First-principles data

## Na₂MgSiS₄ (Pc)
G0W0 from r2SCAN results
calculated minimum direct gap minus fundamental gap from G0W0, excluding exciton binding: 0.27 eV

## KGeBrCl₂ (Pnma)
G0W0 from r2SCAN results
calculated minimum direct gap minus fundamental gap from G0W0, excluding exciton binding: 0.07 eV

## K₃PdF₅ (Pnma)
G0W0 from r2SCAN results
calculated minimum direct gap minus fundamental gap from G0W0, excluding exciton binding: 0.07 eV

## rhombohedral BaTiO3 (R3m)
G0W0 from r2SCAN results
calculated minimum direct gap minus fundamental gap from G0W0, excluding exciton binding: 0.40 eV

## Na₂TaSbO₆ (P2₁/m)
G0W0 from r2SCAN results
calculated minimum direct gap minus fundamental gap from G0W0, excluding exciton binding: 0.04 eV

## CsNbO₂F₂ (Amm2)
G0W0 from r2SCAN results
calculated minimum direct gap minus fundamental gap from G0W0, excluding exciton binding: 1.19 eV

## Rb₂Ge₂Si₂O₇ (P3̄m1)
G0W0 from r2SCAN results
calculated minimum direct gap minus fundamental gap from G0W0, excluding exciton binding: 0.26 eV

## NaAlSeS (Pna2₁)
G0W0 from r2SCAN results
calculated minimum direct gap minus fundamental gap from G0W0, excluding exciton binding: 0.18 eV